When monoclinic Ti2BrCl3I2 (Pm) is calculated with N12 (remark: doubtful: it includes the strain energy of another functional's geometry), the alloy formation enthalpy from the Cmcm parent compounds TiBr2I and TiCl2I is -2.972 meV/atom.
We ran r2SCAN+rVV10 on the point defect Sb_{Ge} (site 1 of 2) in tetragonal BeCdGe2As4 (I-4) (1 in every 10 substituted) (remark: doubtful: the moment doesn't fit the electron count, so bands are partly filled on this k-mesh) and found that its M_tot per cell is 0.666 Bohr magnetons and its maximum local spin moment is 0.056 Bohr magnetons.
When rhombohedral Nb2V2C3 (R3m) is calculated with DFT (LDA), the DOS near EF (about ±0.4 eV) is 0.611 states/eV per atom.
We ran DFT (LDA) on a (001) slab of orthorhombic CaRhSn2 (Cmcm) (14.9 Å slab) (remark: doubtful: it includes the strain energy of another functional's geometry) and found that its surface energy per unit area is 1.19 J/m2.
When orthorhombic PdNi2 (Immm) is calculated with DFT-PBEsol, the DOS near EF (about ±0.4 eV) is 1.484 states/eV per atom, the spin polarisation in the vicinity of the Fermi level is -63.18 %, the G_VRH is 82.88 GPa, the Young's modulus E in the Hill approximation is 220.2 GPa, the maximum local spin moment is 0.724 Bohr magnetons and the VRH Poisson's ratio is 0.328.
When orthorhombic Sr3As2 (strontium arsenide) (Immm) is calculated with DFT-PBEsol, the K0 is 27 GPa.
When a neutral S-on-Sb antisite (site 3 of 4) in a sheet of Sb4STe5 (20-atom cell, from the pure elements) is calculated with BLYP (remark: doubtful: it includes the strain energy of another functional's geometry), the defect formation enthalpy ΔHf is 1.14 eV.
When rhombohedral Cd3InGaO6 (R3m) is calculated with DFT-r2SCAN, the ΔHf is -1.51 eV atom⁻¹.
When monoclinic BaAgBiTe3 (P2_1/m) is calculated with DFT-HSE06, the a is 9.365 Å, the lattice parameter b is 4.565 Å, the c lattice constant is 10.05 Å and the ∠(a, c) of the conventional cell is 103.7 °.
When orthorhombic NbCo5 (Cmmm) is calculated with DFT-PBEsol, the magnetic moment per atom is 0.78 μB/atom.
We ran BLYP on Ag4SSe (P4mm) and found that its calculated widest gap in the density of states around EF is 1.018 eV and its calculated HOMO-LUMO gap is 1.018 eV.
When the neutral point defect V_{Cu} in tetragonal Zr2CuAs4 (P-4m2) (calculated in a cell of 28 atoms) is calculated with r2SCAN+SOC, the DOS near EF (about ±0.4 eV) is 0.234 states/eV per atom.
We ran DFT-r2SCAN on the point defect Si_{Al} in orthorhombic Sc5In2Al (Fmmm) (1 in every 4 substituted) and found that its energy of substitution is -0.26 eV.
When a (111) slab of cubic Pd6Zn2B (Fm-3m) (18.3 Å slab) is calculated with r2SCAN+D3(BJ)-ATM, the workfunction is 4.74 eV.
When a (110) slab of full-Heusler MnCo2Al (4.0 Å slab) is calculated with DFT-PBEsol (remark: doubtful), the spin polarisation in the vicinity of the Fermi level is 24.50 %.
We ran DFT-PBEsol on a (110) slab of cubic RuFeAl2 (Fm-3m) (4.1 Å slab) and found that its mean nearest-neighbour distance is 2.576 Å, its z_max − z_min of the slab's atomic positions is 2.651 Å and its separation of the closest pair of atoms is 2.569 Å.
When rhombohedral Rh3Pb2S2 (R-3m) is calculated with DFT (LDA), the DOS near EF (about ±0.4 eV) is 0.505 states/eV per atom.
When rhombohedral AsP3 (R3m) is calculated with HSE06+D3(BJ), the DOS near EF (about ±0.4 eV) is 0.111 states/eV per atom.
When monoclinic CrTi2Te4 (C2/m) is calculated with TASK, the DOS near EF (about ±0.2 eV) is 0.330 states/eV per atom, the spin polarisation in the vicinity of the Fermi level is 99.01 % and the maximum local spin moment is 3.812 Bohr magnetons.
We ran rev-vdW-DF2 on a (11-20) slab of rhombohedral SrCu3 (R-3m) (6.2 Å slab) (remark: doubtful: it includes the strain energy of another functional's geometry) and found that its surface energy per unit area is 1.06 J/m2.
When CuNb2O6 (phase not stated) is measured, the band gap is 1.9 eV (powder, p-type, solution combustion synthesis, calcined at 600 C). We ran GW (G₀W₀@r2SCAN) on triclinic CuNb2O6 (copper niobate) (P-1) (remark: not the ground state) and found that its calculated energy band gap is 3.27 eV.
We ran DFT (LDA) on the neutral point defect V_{N} (site 4 of 6) in trigonal InGa3Al2N6 (P3m1) (36-atom supercell, elemental reference states) (remark: doubtful: it includes the strain energy of another functional's geometry) and found that its defect formation enthalpy ΔHf is 4.38 eV.
When a (100) slab of tetragonal BaPdCuSb2 (P4/nmm) (7.0 Å slab) is calculated with DFT (LDA), the workfunction is 4.16 eV.
When trigonal SrPtTeO6 (P312) is calculated with DFT (LDA), the electron effective mass m* is 2.52 m0.